According to HSE03, La2PdTe in R-3m has an average volume per atom of 31.4 Å³/atom.
At the r2SCANh level, LaAlO3 in P63/mmc shows a theoretical E_gap of 4.87 eV. In the lab, LaAlO3 (amorphous) shows a band gap of 5.6 eV.
At the HSE06 level, PdCd intermetallic in #62 shows a theoretical E_gap of 0.00 eV.
According to HSE06, VBaPO6 in #149 has a theoretical E_gap of 2.94 eV.
According to SCAN, Na2In4I3Cl3 in C2 (remark: doubtful: it includes the strain energy of another functional's geometry) has a formation energy of -1.12 eV per atom.
According to PBEsol, Pt2IrCu3 intermetallic in #123 has an incompressibility of 239 GPa.
According to PBEsol, chalcopyrite AlCuTe2 (+1.5% isotropic strain within the (100) plane) has an energy difference ΔE with respect to the unstrained lattice of 2.644 meV/atom and an average in-plane normal stress (+ tensile, − compressive) of 1.040 GPa.
According to HISS+SOC, Ga2AlZn3Y3La3 in #44 has an average volume per atom of 25.2 Å³/atom.
According to LDA, AgInTeSe in P1 has a formation energy of -0.25 eV per atom.
According to HSE06, ordered Cs0.25Rb0.5Na0.25F in #44 has a theoretical E_gap of 6.88 eV.
According to r2SCAN, Hf2Ti2C in P-3m1 has a mass density of 9.045 g/cc, an avg. NN distance r_NN of 2.483 Å, a lattice parameter a of 3.169 Å, a unit-cell parameter c of 9.809 Å and a ⟨d_NN⟩ (C site, 6-fold coordination) of 2.250 Å.
According to r2SCAN+SOC, cadmium lead zinc selenide (CdPb2Zn2Se5) in #160 (remark: doubtful: it includes the strain energy of another functional's geometry) has a formation energy of -0.58 eV per atom.
According to r2SCAN, ordered MgMnSn0.5Si0.25Ge0.25 in #44 has a mass density of 4.729 g/cc, an avg. NN distance r_NN of 2.668 Å, a lattice parameter a of 5.844 Å, a lattice constant b of 5.920 Å, a unit-cell parameter c of 13.30 Å and a mean interatomic distance between silicon and its 4 nearest neighbouring atoms of 2.524 Å.
At the PBEsol level, Zr3Co6Al2In in Immm shows a density of electronic states g(E) within roughly 0.4 eV on either side of the Fermi level of 0.605 states/eV per atom, a degree of spin polarisation around E_F of 30.92 %, a Voigt–Reuss–Hill shear modulus of 84.42 GPa, a Hill-averaged Young's modulus of 218.1 GPa, a Γ-point frequency of the computational cell's topmost phonon branch of 316.2 cm⁻¹ and a largest on-site spin moment of 0.593 μB.
According to r2SCAN+SOC, titanium molybdenum aluminum nitride (Ti2MoAlN2) in #44 (at 16 GPa) has an average volume per atom of 11.2 Å³/atom.
According to HSE06, Cu2OSe in I-42d (remark: without LO-TO splitting) has a maximum zone-center phonon frequency (no LO-TO splitting) of 435 cm⁻¹.
At the PBEsol level, VSiSb in #129 (constrained to the NbSiSb lattice) shows a density of electronic states g(E) within roughly 0.2 eV on either side of the Fermi level of 0.313 states/eV per atom, a Drude ħω_p (rms average over x, y and z) of 1.699 eV, a basal-plane Drude plasma energy ħω_p of 1.698 eV, a Drude plasma energy ħω_p along the c axis of 1.700 eV, an orientationally averaged ρλ figure of merit of 49.62 10⁻¹⁶ Ω m² and an in-plane ρ_0 × λ (⊥ c) of 46.67 10⁻¹⁶ Ω m².
According to LDA, ordered Ga0.2Al0.8P in #82 (remark: doubtful: it includes the strain energy of another functional's geometry) has a formation energy of -0.56 eV per atom.
At the SCAN+rVV10 level, Ba4H4ICl3 in #107 shows a directionally averaged hole effective mass (harmonic mean) of 1.077 m_0.
At the rev-vdW-DF2 level, VTiCN in R3m shows a density of electronic states g(E) within roughly 0.2 eV on either side of the Fermi level of 0.430 states/eV per atom, an average v_F of 4.173 10⁵ m/s, a Drude ħω_p (rms average over x, y and z) of 4.941 eV, a basal-plane Drude plasma energy ħω_p of 5.352 eV, a Drude plasma energy ħω_p along the c axis of 3.993 eV and an orientationally averaged ρλ figure of merit of 9.490 10⁻¹⁶ Ω m².
At the optPBE-vdW level, B2Cl3I3 in P-6 (at 1 GPa) (remark: without LO-TO splitting) shows a maximum zone-center phonon frequency (no LO-TO splitting) of 884 cm⁻¹.
At the HSE06 level, Cs3RbPd2Te4 in C2 shows a theoretical E_g^dir of 1.571 eV.
At the PET-OMat-S (machine-learned potential) level, purple plague (Al2Au) (-0.5% isotropic strain within the (111) plane) shows an energy difference ΔE with respect to the unstrained lattice of 0.075 meV/atom and an average in-plane normal stress (+ tensile, − compressive) of -0.095 GPa.
At the PBEsol level, potassium gold chloride (K4AuCl3) in #221 shows an incompressibility of 16 GPa.